DFT results

Within r2SCAN ΔSCF, Cl on O's site next to Sr on Zr's site in monoclinic ZrO2 (P21/c) (charge +3, on the O site with 3 Zr at 2.05 to 2.16 Å, atom: Cl with 4 O at 1.71 to 2.11 Å, 3 Zr at 2.55 to 3.11 Å and 1 Sr at 3.09 Å, part of the defect) (remark: such values missed their lab check, which had only other elements) is found to have a Cl 2p binding energy minus that of chlorine substituting for oxygen in charge state +1 of 4.22 eV, an initial-state component of the Cl 2p XPS chemical shift, referenced to chlorine substituting for oxygen in the +1 charge state of 4.90 eV and a final-state screening term in ΔEB(Cl 2p) relative to Cl_O(q = +1) of -0.68 eV.